Calculated properties

We ran PET-MAD-S 1.6 (machine-learned potential) on orthorhombic Hf3ZrN4 (space group Cmmm, orthorhombic) and found that its G_VRH is 130.2 GPa, its Young's modulus E in the Hill approximation is 327.1 GPa, its Poisson's ratio (Voigt–Reuss–Hill average) is 0.256, its polycrystalline longitudinal sound velocity is 5.740 km s⁻¹, its vt (polycrystal) is 3.287 km s⁻¹ and its Debye temperature (elastic) is 478.1 K.
We ran PET-MAD-S 1.6 (machine-learned potential) on In3PSb2 (space group P3m1) and found that its G_VRH is 22.15 GPa, its Young's modulus E in the Hill approximation is 57.61 GPa, its single-crystal elastic constant C11 is 80.15 GPa, its single-crystal elastic constant C12 is 31.66 GPa, its single-crystal elastic constant C13 is 29.64 GPa and its single-crystal elastic constant C33 is 91.17 GPa.